DFT results

Q: What does HSE give for interstitial Ru in sapphire (Al$_2$O$_3$) (charge -1, spin 1/2, about C1 symmetry, nucleus: Al with 4 O at 1.78 to 2.00 Å and 1 Ru at 2.28 Å, 2.28 Å from the atom with the most spin) (remark: this charge is never the stable one; the isotropic part lacks core polarization)?
A: The smallest-magnitude principal component of A(²⁷Al) is -17.2 MHz, the intermediate-magnitude principal component of A(²⁷Al) is -19.6 MHz and the largest-magnitude principal component of A(²⁷Al) is -21.6 MHz.